DFT results

Crystal & Space group & Method & net spin moment [Bohr magnetons per atom] \\
\hline
Mo3S4 & R-3 & r²SCAN & 0.00 \\
C₁₀CaThY₆ & Pm, No. 6 & r²SCAN & 0.00 \\
Be₂GeO₁₈Si₇ & P1, No. 1 & HSEsol & 0.00 \\
pyrochlore In₂O₇Pt₂ & - & r2SCAN+U & 0.00 \\
Be₆Mg₂Se₅Te₃ & P1, No. 1 & r2SCAN+rVV10 & 0.00 \\
Cs₂SSc₂Te₃ & P3m1, No. 156 & r2SCAN+rVV10 & 0.00 \\
Sc4SbSe2 & Cmcm & r²SCAN & 0.00 \\
AcLi₆Sb₃ & R3̄m, No. 166 & r2SCAN+rVV10 & 0.00 \\
GaLiS₃Si₃Zn & Pmc2₁, No. 26 & r2SCAN+rVV10 & 0.00 \\
Ge3Se5F2 & P-1 & r2SCAN+rVV10 & 0.00 \\
Mn6Pd7Ge5 & Imm2 & r²SCAN & 1.33 \\
Cs₅CuS₆Se₆Y₆ & P321, No. 150 & r2SCAN+rVV10 & 0.00 \\